{"formula": "Ca8As5Se", "sg": "I-4", "case": "neutral As interstitial, 28-atom cell, from the pure elements", "xc": "r2SCAN", "defect formation energy [eV]": 0.9}
{"formula": "CaCO3", "sg": "P-1", "case": "(001) surface, 12.5 Å film", "xc": "HSE06", "surface energy [J/m2]": 0.4, "measured": "CaCO3 (R-3c): surface energy = 0.23 J/m² (single crystal, solid-vapour)"}
{"formula": "C₃Hf₂NTi₂", "sg": "#166", "xc": "HSE06", "density of states within about 0.4 eV of the Fermi level [states/eV per atom]": 0.179}
{"formula": "Ge₆Rh₇Sc₄", "sg": "#229", "case": "Hf_Sc center, 1 of 8 replaced", "xc": "r²SCAN-L", "remark": "doubtful: it includes the strain energy of another functional's geometry", "substitution energy [eV]": 0.4}